Crystal & System & Theory & Remark & ΔE_des of the etch product [eV] \\
\hline
fluorinated α-Al2O3 (0001) surface with an F coverage of 10.2 nm⁻² & reaction Al(PMe3)* + 3 F* → Al vacancy + AlF3(PMe3)(g) at a top Al atom (originally bonded to 3 F and 3 O), reconstructed surface, 1.37 nm² cell & ωB97M-V//r²SCAN+rVV10 & not checked against measurements; a state may be metastable; the starting site has a lower form; the surface has many rebuilt forms, and lower ones may exist & 5.17 \\